Computed values

hydroxylated α-Al2O3(0001), with 5.1 terminal OH and 5.1 bridging OH per nm², B atom (in BCl2; bonded to 2 Cl, and to 2 O of the surface) of reacted BCl3 (split into BCl2 (on O) and Cl (on Al)), coverage 0.73 per nm² by r2SCAN ΔSCF on r2SCAN+rVV10 geometries (remark: not checked against measurements; other products may be lower) → core-level B 1s binding-energy shift (relative to B bonded to 3 Cl in gaseous BCl3) -1.14 eV, initial-state part of the B 1s shift (relative to B bonded to 3 Cl in gaseous BCl3) -0.38 eV, final-state (screening) part of the B 1s shift (relative to B bonded to 3 Cl in gaseous BCl3) -0.76 eV